According to LAK on r2SCAN geometries, hexagonal AlN (P63mc) with Sn substituting for 6.25% of the Al atoms (3.0×10²¹ cm⁻³) (periodic neutral impurities, r2SCAN lattice of the undoped host, spin-orbit coupling neglected) (remark: not checked against measurements) has a mean energy of the minority-spin Sn p level in the conduction band (above the valence band edge) of 6.27 eV, a bottom of the minority-spin Sn p level in the conduction band (above the valence band edge) of 5.79 eV, a top of the minority-spin Sn p level in the conduction band (above the valence band edge) of 6.91 eV, a filling of the minority-spin Sn p level in the conduction band of 0.0 % and a share on Sn of the minority-spin Sn p level in the conduction band of 28 %.